1. wurtzite AlN alloyed with Zn and Hf at 8.33% and 8.33% of the cation sites, respectively, (0001) film with ε_xx = ε_yy = 0% in the film plane, one Al40Zn4Hf4N48 SQS supercell, all dipoles reversed together via the layered hexagonal structure: r2SCAN+rVV10 mean travel of the anions relative to the cations 1.144 Å, effective charge of an anion over its travel -2.97 e